formula & space group & system & method & volume [Å³ per atom] \\
\hline
As2GaIn2P & Immm, No. 71 & at p = 1 GPa & DFT-PBEsol & 20.4 \\